GGA-PBEsol predicts that Al₄CoNi₂Ti (Pm, #6) has a density of states within about 0.2 eV of the Fermi energy of 0.584 states/eV per atom.

GFN1-xTB (tight binding) predicts that zinc-blende AlP (F-43m, #216) has a shear modulus (VRH average) of 37.88 GPa, an aggregate Young's modulus Y (VRH) of 96.13 GPa, an elastic constant C11 of 102.6 GPa, an elastic constant C12 of 52.70 GPa, an elastic constant C44 of 50.13 GPa and a VRH Poisson's ratio of 0.269.

GGA-PBE gives GaGe₂SbTe₅ (P3m1, #156) (+1.6% biaxial (0001) strain at constant perpendicular cell length) a density of states within about 0.2 eV of the Fermi energy of 0.258 states/eV per atom.

WC gives Y2AuP3 (P-6m2) (remark: doubtful: it includes the strain energy of another functional's geometry) a ΔHf of -0.83 eV per atom.

vdW-DF-cx gives BaS₃V (P6₃/mmc, #194) (fixed BaHfS₃ cell) a magnetic moment per atom of 0.20 μB/atom.

HSE06@PBE gives Ge5SiN8 (I-4) a calculated energy band gap of 3.74 eV.

GGA-PBE predicts that O₂Ti (P3₂21, #154) (fixed SnO₂ cell) (remark: doubtful) has a directionally averaged hole effective mass (harmonic mean) of 2.124 m₀. When unstrained O2Ti (anatase, I41/amd) is measured, the hole mass is 0.8 m_e (298 K).

GGA-PBE predicts that Bi₂O₁₀Se₃ (C2/c, #15) (-3.6% biaxial (001) strain at constant perpendicular cell length) has an E(ε) − E(0) of 9.704 meV per atom and a half-trace of the in-plane stress tensor (compression negative) of -2.636 GPa.

GGA-PBE predicts that C₄Cr₃V (Pmmm, #47) (fixed VCr₃N₄ cell) has a density of states within about 0.2 eV of the Fermi energy of 0.923 states/eV per atom, a DOS spin polarization near EF of 43.93 % and a maximum site-projected spin moment of 1.254 μ_B.

EAM (force field) gives Co₈MoTa₃ (P3m1, #156) an elastic constant C44 of 49.44 GPa.

GGA-PBE predicts that ordered Mg₀.₅Zn₀.₅Pt₃O₄ (Pm-3, #200) has a ΔHf of -0.62 eV per atom.

GGA-PBEsol predicts that AgAuMg₂ (Fm-3m, #225) has a lowest zone-centre optic mode frequency (negative when imaginary) of 78.63 cm^-1.